Calculated properties

Compound, Symmetry, System, Functional, Result
scandium tantalum sulfide Sc₃Ta₂S₁₀, "C2/m, monoclinic", (001) face, r2SCAN+D4, specific surface energy 0.16 J m-2
AsTe3, R-3m, -, r2SCAN+rVV10, density 6.44 g/cm3; ΔE vs. competing phases 38 meV per atom; cohesive energy of the solid 2.61 eV per atom
marcasite-type CuSe₂, -, -, r2SCAN, total magnetic moment per atom 0.00 μ_B/atom
intermetallic Co₃Ir₅, "Amm2, orthorhombic", -, r2SCAN, maximum local magnetic moment 2.10 μB; saturation magnetization 0.91 T; absolute value of the spin polarization at EF 1 %; energy of the lowest non-ferromagnetic order relative to the ferromagnetic state 17.3 meV per magnetic atom
α-PbO2-type GeO₂, "Pbcn, orthorhombic", -, "the study of doping limits (r2SCAN, against HSE06's band edges)", "p-type Fermi-level pinning energy above the valence-band maximum 0.89 eV; upper limit of the Fermi level under n-type doping, measured down from the CBM -1.25 eV"
Cd₂SiO₄, "Fddd, orthorhombic", interstitial hydrogen atom (Hᵢ), "the study of a defect (r2SCAN, against HSE06's band edges)", "energy of formation of the defect with the Fermi energy at the gap centre, in the growth limit that favours it -0.05 eV"
intermetallic UCo₃Be₂, "P6/mmm, hexagonal", -, r2SCAN, total magnetic moment per atom 0.01 μ_B/atom
Ba₂ZnO₂Cl₂, "Cmce, orthorhombic", -, r2SCAN, enthalpy of formation -2.56 eV per atom